Simulation summary

Within r2SCAN ΔSCF, an O atom (neighbours Zn at 1.94 Å (which has 4 O), Ga at 1.95 Å (5 O), Zn at 2.00 Å (5 O), Zn at 2.06 Å (5 O)) in amorphous Ga-Zn-O with Ga:Zn = 1:2 (melt-quench model no. 3, without defects) (remark: not checked against measurements; a learned potential made the glass) is found to have an O 1s core-level shift (CLS) from the mean O binding energy in the pristine film of -0.52 eV.